DFT results

Crystal; System; Theory; Remark; TS energy (relative to the isolated molecule and bare glass) [eV]; E_act with respect to the molecule's most favorable state next to the bond [eV]
amorphous SiCN:H with a hydrogen content of 39 at.% (simulation cell Si₃₆N₂₂C₂₈H₅₄); reaction Si-N + H2O → Si-OH + H-N of one molecule with one Si-N bond, one scissile bond of 1.77 Å, selected for a low-energy TS, Si under attack linked to 2 N and 2 C, leaving-group N linked to 1 H and 2 Si at 116° and 118° to the scissile bond; PBE0-D3(BJ) on r2SCAN+rVV10 geometries; "barely checked against measurements; the glass is a bond-switching model; probably about 0.2 eV too low, to judge by coupled cluster on molecules; leaves out any barrier to the bond's final parting"; 0.41; 0.82